First-principles data

r2SCAN meta-GGA gives LiGa2Al3 intermetallic in #123 a mean atomic volume of 16.1 Å³/atom.

HSE06 hybrid DFT gives Y(SeO3)F in #11 a mean atomic volume of 16.8 Å³/atom.

r2SCAN meta-GGA predicts that the uranium rhodium carbide URhC2 in #59 has a mean atomic volume of 12.7 Å³/atom.

rev-vdW-DF2 predicts that the beryllium hafnium selenide BeHfSe3 in #36 has a mean atomic volume of 22.7 Å³/atom.

r2SCAN meta-GGA gives ZrVO3(PO4) in #148 a mean atomic volume of 15.6 Å³/atom.

r2SCAN meta-GGA gives Y2Rh2Cd intermetallic in #127 a mean atomic volume of 20.9 Å³/atom.

r2SCAN+rVV10 predicts that Cd7Se6Cl2 in #115 has a mean atomic volume of 28.0 Å³/atom.

r2SCAN+rVV10 gives Ag3SCl in #160 a mean atomic volume of 22.7 Å³/atom.